| Crystal | Symmetry | Functional | Quadrupole coupling size (Co) [MHz] | Highest NQR line (Co) [MHz] |
|---|---|---|---|---|
| Co4SrGe6 | I-42m, #121 | r2SCAN | 36.6 | 7.05 |